Simulation summary

Compound & System & Method & Remark & Result \\
\hline
GaN(10-10) with 1 ML NH2 atop surface Ga and 1 ML H atop surface N (one per site) & band of the wag of NH2 bonded to Ga and Hf (one mode per cell) at the reacting site after the step N-H* + HfCl4 → N-HfCl3* + HCl, lateral cell size 1.0 nm² & rev-vdW-DF2 & not checked against measurements; the product may have lower forms & infrared band strength per cell for out-of-plane polarisation 20 km/mol \\
hydrolysis of the Si-Si bond in SiH(SiH3)2-SiH3 (a cluster model of silicon) in aqueous solution & no extra explicit H2O, [etchant] = 1 M, direct route, no adduct & ωB97M-V/SMD//B3LYP-D4 & this method missed its lab check & G_rel of the reactant complex (RC) at 25 °C, with the infinitely separated reactants set to zero 9.1 kJ mol⁻¹; Gibbs energy of the transition state relative to the separated reactants (Si-O forming, Si-Si breaking and H transfer, 25 °C) 180.4 kJ mol⁻¹; Gibbs energy ΔG of the post-reactive complex relative to the reactants at infinite separation (25 °C) -35.0 kJ mol⁻¹ \\
gas-phase abstraction Si(CH3)3(N(CH3)2) + NH2 → Si(CH3)3(N(CH2)(CH3)) + NH3 & - & ωB97M-V//ωB97X-D3(BJ) & this method missed its lab check on activation energies & H(TS) − H(separated reactants) at 298 K on the doublet (S = 1/2) surface 10.1 kJ mol⁻¹ \\
fluorinated bixbyite In2O3(111), with 3.4 F per nm² & ligand transfer F* + HI → I* + HF, which hands I to a top In atom (originally bonded to 3 O and 3 F), 1.78 nm² cell & RPBE//r²SCAN+rVV10 & not checked against measurements; the reagent may bind far more strongly at the surface's O & reactant adsorption energy before reaction (negative means binding) 0.15 eV \\
cubic scandium sesquioxide & F_O-Zr_Sc pair, most stable configuration of each charge state & DFT-r2SCAN & one charge would lose its carrier to a band; not checked against measurements & (0/−) charge transition level above the VBM 4.60 eV; pressure coefficient of the (0/-1) charge transition level with respect to the valence band edge 16 meV/GPa; pressure derivative of the (0/-1) level depth below the conduction-band minimum -8 meV/GPa \\
surface reaction NH* + O* → OH* + N* on the Co/Si-terminated CoSi2(110) surface & - & harmonic transition-state theory on rev-vdW-DF2 & this method missed its lab check on barriers & log10 k_fwd (s⁻¹ per site, unit coverages) at 200 °C -1.9; log10 k_fwd (s⁻¹ per site, unit coverages) at 300 °C 0.9; log10 k_fwd (s⁻¹ per site, unit coverages) at 400 °C 2.9; log10 of the reverse rate coefficient in s⁻¹ per surface site at 300 °C, for unit coverages of the reacting species 13.1 \\
β-Si3N4(0001) slab capped with 6.0 OH/nm² and 6.0 NH/nm² & etch step (*N)Si(OH)3 + H2O(g) + H2O(g) → *NH + H2O(g) + Si(OH)4(g) (H2O breaking the last Si-N back bond, with a second H2O as the proton's relay; once the site has reacted with 2 H2O), periodic slab with a lateral area of 1.50 nm² & r²SCAN+rVV10 & the reference surface relaxed to a lower form; the surface is metastable, as it has a lower form & product N-H bond length (new bond) 1.02 Å \\
2H-aluminium nitride & Hf_Al-Ti_Al pair, charge -1, spin 3/2, about C1 symmetry, nucleus: Ti with 4 N at 2.07 to 2.18 Å, part of the defect and with the most spin & r²SCAN on HSE06 geometries & transition-metal guests' couplings missed their lab check; the ground state is unsure; the orbital term is left out, and may be large; in a test radical the isotropic part was over 25% off the all-electron value & ⁴⁷Ti anisotropic hyperfine coupling b (A∥ = a + 2b) -3.63 MHz \\